Computed values

In3AlGa2N6 [P31m] by rSCAN (remark: doubtful: it includes the strain energy of another functional's geometry) → energy of mixing ΔE$_{mix}$ (reference states: InGaN$_{2}$ and InAlN$_{2}$, both in space group P3m1) -1.420 meV per atom